When TaRu2 (I4/mmm) is calculated with DFT-r2SCAN, the net magnetization is 0.00 μB/atom.
When LiAuS (Fddd, orthorhombic) is calculated with DFT-HSE06, the calculated smallest valence-to-conduction band separation at the same k-point is 2.09 eV.
When In3GaSb4 (P-43m) is calculated with G₀W₀@HSE06 with spin-orbit coupling, the signed inversion gap at the G0W0 level (negative when bands are inverted) is 0.15 eV and the class margin from G₀W₀ quasiparticle energies is 0.15 eV.
When FeSb4 (C2/m, monoclinic) is calculated with DFT-PBEsol, the incompressibility is 80 GPa.
We ran r2SCAN with the coupling to phonons on cubic titanium trialuminide and found that its linear specific heat coefficient γ_el (r2SCAN, incl. any SOC correction) is 6.54 mJ/(mol K²).
When Sr3Y4O9 (R32, rhombohedral) is calculated with MPB, on r2SCAN with the gap of HSE06, the lower wavelength bound of a waveguide's anomalous-dispersion regime is 651 nm.
We ran r2SCAN+rVV10 on Sc4RhTe (Pnma, orthorhombic) and found that its incompressibility is 81 GPa.
We ran r2SCAN+rVV10 on Li2PdGe (F-43m) and found that its hyperbolic window width ΔE is 0.00 eV, its C* is 33, its L* colour parameter is 93, its CIELAB a* is -6, its b* value is 32 and its minimum ħω_p over polarizations is 7.50 eV.